First-principles data

We ran r2SCAN on H in an interstitial position (Hᵢ) in magnesium oxide (charge +1, atom: Mg with 1 H at 1.93 Å and 6 O at 1.97 to 2.29 Å, 1.9 Å from the defect) and found that its Bader charge of Mg (ground state) is 1.66 e and its change in the Bader charge of Mg (from the perfect crystal) is -0.01 e.
When Mg on Si's site next to S on O's site in α-quartz SiO2 [P3221] (charge +2, atom: Mg with 4 O at 1.88 to 2.10 Å and 1 Si at 2.62 Å, part of the defect) is calculated with r2SCAN, the Bader charge of Mg (ground state) is 1.70 e.
We ran r2SCAN+rVV10 on one Mg atom on free-standing graphene with a four-atom hole (one C and its three neighbours) (where it lands) and found that its Bader charge of Mg is 1.77 e, its Hirshfeld moment of Mg is 0.00 μB, its net spin moment is 0 μB and its shortest Mg-C distance is 2.33 Å.
We ran r2SCAN on ordinary-density a-SiO₂ from a bond-switching model, with one extra Mg atom (charge state +2, averaged over cells) (remark: the glass is a bond-switching model) and found that its Bader charge of Mg (at the start of migration) is 1.79 e, its net spin moment (at the start of migration) is 0 μB, its distance from Mg to its nearest atom (at the start of migration) is 2.03 Å and its strain energy of the glass (at the start of migration) is 2.01 eV.